Calculated properties

## a-In-Zn-O (cation ratio In:Zn = 1:2), O atom (bonded to 2 In and 1 Zn at 1.92 to 2.08 Å), defect-free, quenched sample 5
LAK on r2SCAN geometries results
remark: such values missed their lab check; a learned potential made the glass; the sign means little, as η is near 1
C_Q (e²qQ/h) of ¹⁷O: 4.13 MHz

## amorphous mixed oxide of indium, gallium and zinc in the atomic proportions 2:3:1, O atom (bonded to 3 In; 1.49 Å from the defect) at interstitial H (charge +1; as a hydroxyl; nearest metals Ga at 2.3 Å, In at 2.6 Å, In at 2.7 Å, In at 2.9 Å and In at 2.9 Å)
HSE06 on r2SCAN geometries results
remark: such values missed their lab check; a learned potential made the glass
C_Q (e²qQ/h) of ¹⁷O: -4.70 MHz

## a-Ga-Zn-O (cation ratio Ga:Zn = 2:1), O atom (bonded to 2 Ga and 1 Zn; 3.26 Å from the defect) at an O vacancy with one H 3.4 Å away (charge +1; as H on metal; the missing O was bonded to 2 Ga and 1 Zn; the metals nearest to the vacant site are Ga at 1.7 Å, Ga at 2.0 Å, Zn at 2.1 Å, Ga at 3.3 Å and Zn at 3.4 Å)
HSE06 on r2SCAN geometries results
remark: such values missed their lab check; a learned potential made the glass
C_Q (e²qQ/h) of ¹⁷O: 6.17 MHz

## a-In-Ga-O (cation ratio In:Ga = 2:1), O atom (bonded to 3 In and 1 Ga at 1.97 to 2.20 Å), defect-free, quenched sample 8
LAK on r2SCAN geometries results
remark: such values missed their lab check; a learned potential made the glass
C_Q (e²qQ/h) of ¹⁷O: 2.72 MHz

## a-Ga-Zn-O (cation ratio Ga:Zn = 1:5), O atom (bonded to 3 Zn; to 4 Zn without the defect; 3.16 Å from the defect) at interstitial H (charge -1; as a hydroxyl; nearest metals Zn at 2.4 Å, Zn at 2.5 Å, Zn at 2.5 Å, Zn at 2.6 Å and Ga at 2.8 Å)
r2SCAN results
remark: such values missed their lab check; a learned potential made the glass; metals trap two of the electrons, and in HSE06 such forms are almost never as stable as charge +1; includes a lasting rearrangement of the glass
C_Q (e²qQ/h) of ¹⁷O: 3.57 MHz
quadrupolar asymmetry: 0.48

## amorphous mixed oxide of indium, gallium and zinc in the atomic proportions 1:4:1, O atom (bonded to 2 In and 2 Ga at 1.89 to 2.47 Å), defect-free, quenched sample 4
r2SCAN with semicore states results
remark: such values missed their lab check; a learned potential made the glass
C_Q (e²qQ/h) of ¹⁷O: 1.79 MHz

## amorphous mixed oxide of indium, gallium and zinc in the atomic proportions 3:2:1, O atom (bonded to 1 In, 2 Ga and 1 Zn at 1.88 to 2.22 Å), defect-free, quenched sample 4
LAK on r2SCAN geometries results
remark: such values missed their lab check; a learned potential made the glass
C_Q (e²qQ/h) of ¹⁷O: 2.66 MHz

## a-Ga-Zn-O (cation ratio Ga:Zn = 1:2), O atom (of a hydroxyl; neighbours Ga at 1.94 Å (which has 4 O), Zn at 2.04 Å (4 O), Zn at 2.10 Å (4 O); H at 0.983 Å; 0.98 Å from the defect) at interstitial H (charge -1; as a hydroxyl; nearest metals Ga at 2.3 Å, Zn at 2.4 Å, Zn at 2.6 Å, Zn at 2.7 Å and Zn at 3.0 Å)
r2SCAN results
remark: such values missed their lab check; a learned potential made the glass; metals trap two of the electrons, and in HSE06 such forms are almost never as stable as charge +1; includes a lasting rearrangement of the glass
C_Q (e²qQ/h) of ¹⁷O: -5.26 MHz
quadrupolar asymmetry: 0.41

## amorphous mixed oxide of indium, gallium and zinc in the atomic proportions 1:3:6, O atom (bonded to 4 Zn; 3.09 Å from the defect) at interstitial H (charge +1; as a hydroxyl; nearest metals Zn at 2.4 Å, Zn at 2.4 Å, Zn at 2.5 Å, Ga at 2.6 Å and Zn at 2.6 Å)
LAK on r2SCAN geometries results
remark: such values missed their lab check; a learned potential made the glass
C_Q (e²qQ/h) of ¹⁷O: 2.02 MHz

## amorphous In-Ga oxide (In:Ga = 1:2), O atom (bonded to 1 In and 2 Ga; 3.84 Å from the defect) (the lower in coupling of 2 such) at an O vacancy (charge +2; the missing O was bonded to 1 In and 2 Ga; nearest metals Ga at 2.0 Å, Ga at 2.1 Å, In at 2.2 Å, Ga at 3.3 Å and Ga at 3.5 Å)
HSE06 on r2SCAN geometries results
remark: such values missed their lab check; a learned potential made the glass; the sign means little, as η is near 1
C_Q (e²qQ/h) of ¹⁷O: 2.71 MHz

## amorphous mixed oxide of indium, gallium and zinc in the atomic proportions 5:1:3, O atom (bonded to 2 In and 2 Zn at 1.93 to 2.28 Å), defect-free, quenched sample 5
LAK on r2SCAN geometries results
remark: such values missed their lab check; a learned potential made the glass
C_Q (e²qQ/h) of ¹⁷O: 3.96 MHz

## amorphous In-Zn oxide (In:Zn = 1:1), O atom (bonded to 1 In and 2 Zn; 3.36 Å from the defect) at an O vacancy (charge 0; the missing O was bonded to 1 In and 2 Zn; nearest metals Zn at 1.4 Å, Zn at 1.7 Å, In at 1.9 Å, Zn at 3.4 Å and Zn at 3.5 Å)
LAK on r2SCAN geometries results
remark: such values missed their lab check; a learned potential made the glass
C_Q (e²qQ/h) of ¹⁷O: 4.17 MHz

## a-In-Zn-O (cation ratio In:Zn = 2:1), O atom (bonded to 4 Zn; 3.10 Å from the defect) at two interstitial H from a split H2 (charge 0; as one H on metal and a hydroxyl; the metals nearest to either H are Zn at 1.6 Å, Zn at 1.7 Å, In at 2.6 Å, Zn at 2.6 Å and In at 2.6 Å)
LAK on r2SCAN geometries results
remark: such values missed their lab check; a learned potential made the glass
C_Q (e²qQ/h) of ¹⁷O: 2.36 MHz

## a-Ga-Zn-O (cation ratio Ga:Zn = 5:1), O atom (bonded to 3 Ga and 1 Zn; 3.72 Å from the defect) at an O vacancy (charge +2; the missing O was bonded to 3 Ga; nearest metals Ga at 1.7 Å, Ga at 2.4 Å, Ga at 2.7 Å, Ga at 2.9 Å and Ga at 3.2 Å)
HSE06 on r2SCAN geometries results
remark: such values missed their lab check; a learned potential made the glass
C_Q (e²qQ/h) of ¹⁷O: 2.83 MHz

## a-In-Ga-O (cation ratio In:Ga = 1:5), O atom (bonded to 1 In and 2 Ga; 2.63 Å from the defect) at interstitial H (charge -1; as H on metal; nearest metals Ga at 1.6 Å, In at 2.3 Å, Ga at 3.0 Å, In at 3.1 Å and Ga at 3.2 Å)
LAK on r2SCAN geometries results
remark: such values missed their lab check; a learned potential made the glass; usually not the lowest form at this charge
C_Q (e²qQ/h) of ¹⁷O: 4.18 MHz

## amorphous In-Ga-Zn oxide (In:Ga:Zn = 2:1:3), O atom (bonded to 1 In and 3 Zn at 2.03 to 2.21 Å), defect-free, quenched sample 5
LAK on r2SCAN geometries results
remark: such values missed their lab check; a learned potential made the glass
C_Q (e²qQ/h) of ¹⁷O: -2.89 MHz

## amorphous Ga-Zn oxide (Ga:Zn = 1:1), O atom (bonded to 1 Ga and 3 Zn; 2.75 Å from the defect) at interstitial H (charge -1; as H on metal; nearest metals Zn at 1.7 Å, Zn at 1.7 Å, Ga at 2.6 Å, Ga at 3.0 Å and Zn at 3.4 Å)
HSE06 on r2SCAN geometries results
remark: such values missed their lab check; a learned potential made the glass; the structure isn't a minimum in HSE06; usually not the lowest form at this charge
C_Q (e²qQ/h) of ¹⁷O: -1.70 MHz

## amorphous In-Ga oxide (In:Ga = 3:1), O atom (bonded to 4 In; 3.60 Å from the defect) at an O vacancy holding one H (charge -1; as H on metal; the missing O was bonded to 3 In and 1 Ga; nearest metals Ga at 1.7 Å, In at 1.9 Å, In at 2.4 Å, In at 2.5 Å and In at 3.6 Å)
r2SCAN results
remark: such values missed their lab check; a learned potential made the glass; it may ionize in a larger cell; metals trap two of the electrons, and in HSE06 such forms are almost never as stable as charge +1
C_Q (e²qQ/h) of ¹⁷O: 1.64 MHz
quadrupolar asymmetry: 0.79

## amorphous InGaZnO4 (cooled at 270 K/ps), O atom (of a hydroxyl; neighbours Zn at 2.04 Å (which has 5 O), Zn at 2.06 Å (4 O), In at 2.21 Å (5 O); H at 0.984 Å; 0.98 Å from the defect) at two interstitial H from a split H2 (charge 0; as one H on metal and a hydroxyl; the metals nearest to either H are Zn at 1.7 Å, In at 2.1 Å, Zn at 2.5 Å, Zn at 2.5 Å and In at 2.7 Å)
r2SCAN results
remark: such values missed their lab check; a learned potential made the glass
C_Q (e²qQ/h) of ¹⁷O: -4.81 MHz
quadrupolar asymmetry: 0.26

## amorphous Ga2O3, O atom (bonded to 3 Ga; 3.82 Å from the defect) at an O vacancy holding two H (charge 0; as two H on metals; the missing O was bonded to 3 Ga; nearest metals Ga at 1.8 Å, Ga at 1.9 Å, Ga at 2.0 Å, Ga at 2.8 Å and Ga at 3.2 Å)
LAK on r2SCAN geometries results
remark: such values missed their lab check; a learned potential made the glass
C_Q (e²qQ/h) of ¹⁷O: 5.59 MHz

## amorphous In-Ga-Zn oxide (In:Ga:Zn = 1:1:4), O atom (bonded to 1 Ga and 2 Zn; to 1 Ga and 3 Zn without the defect; 1.60 Å from the defect) at an O vacancy (charge +2; the missing O was bonded to 2 In and 2 Zn; nearest metals Zn at 2.2 Å, Zn at 2.2 Å, Ga at 2.7 Å, In at 2.8 Å and In at 2.9 Å)
LAK on r2SCAN geometries results
remark: such values missed their lab check; a learned potential made the glass
C_Q (e²qQ/h) of ¹⁷O: 4.50 MHz

## amorphous In-Ga oxide (In:Ga = 1:1), O atom (bonded to 2 In and 1 Ga; 3.74 Å from the defect) at an O vacancy holding one H (charge -1; as H on metal; the missing O was bonded to 2 In and 1 Ga; nearest metals Ga at 1.5 Å, In at 1.8 Å, In at 2.3 Å, Ga at 3.0 Å and Ga at 3.3 Å)
HSE06 on r2SCAN geometries results
remark: such values missed their lab check; a learned potential made the glass; it may ionize in a larger cell; metals trap two of the electrons, and in HSE06 such forms are almost never as stable as charge +1
C_Q (e²qQ/h) of ¹⁷O: 6.15 MHz

## a-In-Zn-O (cation ratio In:Zn = 5:1), O atom (neighbours In at 2.01 Å (which has 5 O), In at 2.02 Å (6 O), In at 2.08 Å (6 O); 2.73 Å from the defect) at interstitial H (charge -1; as H on metal; nearest metals In at 1.9 Å, In at 1.9 Å, In at 3.1 Å, In at 3.3 Å and Zn at 3.4 Å)
LAK on r2SCAN geometries results
remark: such values missed their lab check; a learned potential made the glass; usually not the lowest form at this charge
C_Q (e²qQ/h) of ¹⁷O: 4.26 MHz
quadrupolar asymmetry: 0.06

## amorphous mixed oxide of indium, gallium and zinc in the atomic proportions 10:1:1, O atom (bonded to 4 In at 2.13 to 2.35 Å), defect-free, quenched sample 6
r2SCAN with semicore states results
remark: such values missed their lab check; a learned potential made the glass; the sign means little, as η is near 1
C_Q (e²qQ/h) of ¹⁷O: -3.57 MHz